Simulation summary

Compound  Space group  Theory  Result
Li2(OH)I  Pnma  r²SCAN  lithium electric field gradient (Vzz) 0.21 ×10²¹ V/m²; electric field gradient asymmetry η at the lithium nucleus 0.89; size of the Li NMR quadrupolar coupling CQ 0.202 MHz; highest ν_NQR(Li) 0.114 MHz; oxygen electric field gradient (Vzz) 12.5 ×10²¹ V/m²; electric field gradient asymmetry η at the oxygen nucleus 0.06
Sr2Pt8As  Amm2  r²SCAN  strontium electric field gradient (Vzz) 3.01 ×10²¹ V/m²; electric field gradient asymmetry η at the strontium nucleus 0.89; size of the Sr NMR quadrupolar coupling CQ 22.2 MHz; highest ν_NQR(Sr) 3.45 MHz; arsenic electric field gradient (Vzz) 5.60 ×10²¹ V/m²; electric field gradient asymmetry η at the arsenic nucleus 0.79
ZrSn3  Cmcm  r²SCAN  zirconium electric field gradient (Vzz) -0.47 ×10²¹ V/m²; electric field gradient asymmetry η at the zirconium nucleus 0.51; size of the Zr NMR quadrupolar coupling CQ 1.98 MHz; highest ν_NQR(Zr) 0.569 MHz
Cs2SnIBrCl2  I4mm  r2SCAN+rVV10  tin electric field gradient (Vzz) -4.09 ×10²¹ V/m²; electric field gradient asymmetry η at the tin nucleus 0.00; iodine electric field gradient (Vzz) 14.0 ×10²¹ V/m²; electric field gradient asymmetry η at the iodine nucleus 0.00; size of the I NMR quadrupolar coupling CQ 232 MHz; highest ν_NQR(I) 69.7 MHz
La5PtSb2  Pbam  r2SCAN+rVV10  antimony electric field gradient (Vzz) -3.92 ×10²¹ V/m²; electric field gradient asymmetry η at the antimony nucleus 0.34; size of the Sb NMR quadrupolar coupling CQ 51.4 MHz; highest ν_NQR(Sb) 15.1 MHz
FrAmS2  R-3m  r2SCAN+rVV10  francium electric field gradient (Vzz) -40.8 ×10²¹ V/m²; electric field gradient asymmetry η at the francium nucleus 0.00; sulfur electric field gradient (Vzz) 1.05 ×10²¹ V/m²; electric field gradient asymmetry η at the sulfur nucleus 0.00; size of the S NMR quadrupolar coupling CQ 1.76 MHz; highest ν_NQR(S) 0.882 MHz
Ni7GaGe2  I4/mmm  r²SCAN  gallium electric field gradient (Vzz) -1.87 ×10²¹ V/m²; electric field gradient asymmetry η at the gallium nucleus 0.00; size of the Ga NMR quadrupolar coupling CQ 7.73 MHz; highest ν_NQR(Ga) 3.87 MHz; germanium electric field gradient (Vzz) -0.11 ×10²¹ V/m²; electric field gradient asymmetry η at the germanium nucleus 0.00
K3Sr2MoO6  C2/m  r2SCAN+U  strontium electric field gradient (Vzz) 9.50 ×10²¹ V/m²; electric field gradient asymmetry η at the strontium nucleus 0.13; size of the Sr NMR quadrupolar coupling CQ 70.1 MHz; highest ν_NQR(Sr) 11.7 MHz; molybdenum electric field gradient (Vzz) 4.96 ×10²¹ V/m²; electric field gradient asymmetry η at the molybdenum nucleus 0.08
ordered BaPd2As1.5P0.5  P-4m2  r²SCAN  barium electric field gradient (Vzz) -1.50 ×10²¹ V/m²; electric field gradient asymmetry η at the barium nucleus 0.05; size of the Ba NMR quadrupolar coupling CQ 8.56 MHz; highest ν_NQR(Ba) 4.28 MHz; phosphorus electric field gradient (Vzz) -5.76 ×10²¹ V/m²; electric field gradient asymmetry η at the phosphorus nucleus 0.00
Sr2FeNbO6  P21/c  r2SCAN+U  strontium electric field gradient (Vzz) -2.80 ×10²¹ V/m²; electric field gradient asymmetry η at the strontium nucleus 0.21; size of the Sr NMR quadrupolar coupling CQ 20.7 MHz; highest ν_NQR(Sr) 3.43 MHz; iron electric field gradient (Vzz) 0.30 ×10²¹ V/m²; electric field gradient asymmetry η at the iron nucleus 0.43
ordered ScIn0.8Al0.2  P4/mmm  r²SCAN  aluminum electric field gradient (Vzz) -2.51 ×10²¹ V/m²; electric field gradient asymmetry η at the aluminum nucleus 0.00; size of the Al NMR quadrupolar coupling CQ 8.90 MHz; highest ν_NQR(Al) 2.67 MHz
Ba2MgBi3  Pnma  r2SCAN+rVV10  magnesium electric field gradient (Vzz) 0.58 ×10²¹ V/m²; electric field gradient asymmetry η at the magnesium nucleus 0.75; size of the Mg NMR quadrupolar coupling CQ 2.81 MHz; highest ν_NQR(Mg) 0.774 MHz
BaAuAs  P63/mmc  r2SCAN+rVV10  barium electric field gradient (Vzz) -2.91 ×10²¹ V/m²; electric field gradient asymmetry η at the barium nucleus 0.00; size of the Ba NMR quadrupolar coupling CQ 16.6 MHz; highest ν_NQR(Ba) 8.30 MHz; arsenic electric field gradient (Vzz) -18.6 ×10²¹ V/m²; electric field gradient asymmetry η at the arsenic nucleus 0.00
Ta4NbRu  Cmmm  r²SCAN  niobium electric field gradient (Vzz) -3.85 ×10²¹ V/m²; electric field gradient asymmetry η at the niobium nucleus 0.02; size of the Nb NMR quadrupolar coupling CQ 29.8 MHz; highest ν_NQR(Nb) 4.96 MHz; ruthenium electric field gradient (Vzz) 4.79 ×10²¹ V/m²; electric field gradient asymmetry η at the ruthenium nucleus 0.43
SrLaNi8B2  P6/mmm  r²SCAN  strontium electric field gradient (Vzz) 15.2 ×10²¹ V/m²; electric field gradient asymmetry η at the strontium nucleus 0.00; size of the Sr NMR quadrupolar coupling CQ 112 MHz; highest ν_NQR(Sr) 18.7 MHz; lanthanum electric field gradient (Vzz) 12.3 ×10²¹ V/m²; electric field gradient asymmetry η at the lanthanum nucleus 0.00
RbAmTe4  P4/nbm  r2SCAN+rVV10  rubidium electric field gradient (Vzz) -2.18 ×10²¹ V/m²; electric field gradient asymmetry η at the rubidium nucleus 0.00; size of the Rb NMR quadrupolar coupling CQ 7.03 MHz; highest ν_NQR(Rb) 3.52 MHz; tellurium electric field gradient (Vzz) 65.8 ×10²¹ V/m²; electric field gradient asymmetry η at the tellurium nucleus 0.49
TlAmS2  R-3m  r2SCAN+rVV10  thallium electric field gradient (Vzz) -5.80 ×10²¹ V/m²; electric field gradient asymmetry η at the thallium nucleus 0.00; sulfur electric field gradient (Vzz) 2.43 ×10²¹ V/m²; electric field gradient asymmetry η at the sulfur nucleus 0.00; size of the S NMR quadrupolar coupling CQ 4.08 MHz; highest ν_NQR(S) 2.04 MHz
Ti6CrGa5  Immm  r²SCAN  chromium electric field gradient (Vzz) -5.50 ×10²¹ V/m²; electric field gradient asymmetry η at the chromium nucleus 0.32; size of the Cr NMR quadrupolar coupling CQ 19.9 MHz; highest ν_NQR(Cr) 10.1 MHz
Ac3CuMn2O9  P-3m1  r2SCAN+U  copper electric field gradient (Vzz) 0.05 ×10²¹ V/m²; electric field gradient asymmetry η at the copper nucleus 0.00; size of the Cu NMR quadrupolar coupling CQ 0.259 MHz; highest ν_NQR(Cu) 0.129 MHz; manganese electric field gradient (Vzz) -0.08 ×10²¹ V/m²; electric field gradient asymmetry η at the manganese nucleus 0.00
Y2(SO4)3  C2/c  r²SCAN  yttrium electric field gradient (Vzz) -6.37 ×10²¹ V/m²; electric field gradient asymmetry η at the yttrium nucleus 0.87
Ba2NpNbO6  C2/m  r2SCAN+U  barium electric field gradient (Vzz) -4.74 ×10²¹ V/m²; electric field gradient asymmetry η at the barium nucleus 0.89; size of the Ba NMR quadrupolar coupling CQ 27.1 MHz; highest ν_NQR(Ba) 15.2 MHz; niobium electric field gradient (Vzz) 0.99 ×10²¹ V/m²; electric field gradient asymmetry η at the niobium nucleus 0.93
CuMoO4  P-1  r2SCAN+U  copper electric field gradient (Vzz) -15.8 ×10²¹ V/m²; electric field gradient asymmetry η at the copper nucleus 0.06; size of the Cu NMR quadrupolar coupling CQ 83.9 MHz; highest ν_NQR(Cu) 42.0 MHz; molybdenum electric field gradient (Vzz) 10.8 ×10²¹ V/m²; electric field gradient asymmetry η at the molybdenum nucleus 0.87
Cu2AsSe2S  Cmc21  r²SCAN  copper electric field gradient (Vzz) -2.69 ×10²¹ V/m²; electric field gradient asymmetry η at the copper nucleus 0.93; size of the Cu NMR quadrupolar coupling CQ 14.3 MHz; highest ν_NQR(Cu) 8.11 MHz; arsenic electric field gradient (Vzz) -14.6 ×10²¹ V/m²; electric field gradient asymmetry η at the arsenic nucleus 0.09
C20H20AgF6N4Sb  I-4  r2SCAN+rVV10  nitrogen electric field gradient (Vzz) -7.75 ×10²¹ V/m²; electric field gradient asymmetry η at the nitrogen nucleus 0.30; size of the N NMR quadrupolar coupling CQ 3.83 MHz; highest ν_NQR(N) 3.16 MHz
apatite Ca5(PO4)3F  -  r²SCAN  phosphorus electric field gradient (Vzz) 0.33 ×10²¹ V/m²; electric field gradient asymmetry η at the phosphorus nucleus 0.79; fluorine electric field gradient (Vzz) -1.86 ×10²¹ V/m²; electric field gradient asymmetry η at the fluorine nucleus 0.00
HfTeS  P3m1  r2SCAN+rVV10  hafnium electric field gradient (Vzz) -1.83 ×10²¹ V/m²; electric field gradient asymmetry η at the hafnium nucleus 0.00; size of the Hf NMR quadrupolar coupling CQ 149 MHz; highest ν_NQR(Hf) 31.9 MHz; tellurium electric field gradient (Vzz) -6.85 ×10²¹ V/m²; electric field gradient asymmetry η at the tellurium nucleus 0.00
CaInSnBi  Pmmm  r2SCAN+rVV10  calcium electric field gradient (Vzz) 0.52 ×10²¹ V/m²; electric field gradient asymmetry η at the calcium nucleus 0.75; size of the Ca NMR quadrupolar coupling CQ 0.516 MHz; highest ν_NQR(Ca) 0.104 MHz; indium electric field gradient (Vzz) -6.28 ×10²¹ V/m²; electric field gradient asymmetry η at the indium nucleus 0.51
Co4InS8  F-43m  r²SCAN  cobalt electric field gradient (Vzz) -1.12 ×10²¹ V/m²; electric field gradient asymmetry η at the cobalt nucleus 0.00; size of the Co NMR quadrupolar coupling CQ 11.3 MHz; highest ν_NQR(Co) 2.43 MHz; indium electric field gradient (Vzz) 0.00 ×10²¹ V/m²
LaO(NO3)  Pcca  r2SCAN+rVV10  lanthanum electric field gradient (Vzz) 9.11 ×10²¹ V/m²; electric field gradient asymmetry η at the lanthanum nucleus 0.64; size of the La NMR quadrupolar coupling CQ 45.4 MHz; highest ν_NQR(La) 9.30 MHz; nitrogen electric field gradient (Vzz) 0.92 ×10²¹ V/m²; electric field gradient asymmetry η at the nitrogen nucleus 0.52
Ti4V2In5  P2/m  r²SCAN  vanadium electric field gradient (Vzz) 10.1 ×10²¹ V/m²; electric field gradient asymmetry η at the vanadium nucleus 0.18; size of the V NMR quadrupolar coupling CQ 12.7 MHz; highest ν_NQR(V) 2.72 MHz
Sr2AgGa  P4/mmm  r²SCAN  strontium electric field gradient (Vzz) -0.25 ×10²¹ V/m²; electric field gradient asymmetry η at the strontium nucleus 0.00; size of the Sr NMR quadrupolar coupling CQ 1.85 MHz; highest ν_NQR(Sr) 0.309 MHz; silver electric field gradient (Vzz) -2.76 ×10²¹ V/m²; electric field gradient asymmetry η at the silver nucleus 0.00
Ba2MgSnSe5  Cmc21  r2SCAN+rVV10  magnesium electric field gradient (Vzz) 1.11 ×10²¹ V/m²; electric field gradient asymmetry η at the magnesium nucleus 0.24; size of the Mg NMR quadrupolar coupling CQ 5.36 MHz; highest ν_NQR(Mg) 1.59 MHz; tin electric field gradient (Vzz) 5.50 ×10²¹ V/m²; electric field gradient asymmetry η at the tin nucleus 0.88